DFT (r2SCAN) predicts that single-layer SnSe with the SnS-type structure (at +2% strain along the armchair axis with the other axis held, uniform polarization reversal at fixed lattice) (remark: not checked against measurements) has a ferroelectric switching barrier of 153.38 meV per 4-atom cell.